Computed values

r2SCAN+rVV10//rev-vdW-DF2 run on adsorbed MoO₂Br₂ on the Si-terminated tetragonal-phase MoSi₂(112) slab with a preadsorbed CH₃ coverage of 6.5 nm⁻², 1.24 nm² surface supercell (remark: the layer has a lower arrangement that the search missed; may include a further rebuilding of the surface; a rough estimate, and no saddle; the path's top lies elsewhere) finished: energy to press the molecule through the layer, relative to the gas = -0.08 eV
RPBE//rev-vdW-DF2 run on Al(N(CH3)2)3 adsorbed on Al/Ni-terminated NiAl(110) precovered with 2.4 acac per nm², 1.64 nm² cell, acac: acetylacetonate (remark: a rough estimate, and no saddle) finished: energy to press the molecule through the layer, relative to the gas = 4.00 eV